Calculated properties

* gas-phase reaction CH3NCO → CH3N + CO: PBE0-D3(BJ) (remark: not checked against measurements) reaction enthalpy ΔrH at T = 298 K 335.8 kJ/mol, reaction entropy ΔS at T = 298 K and p = 1 bar 141 J/(mol K)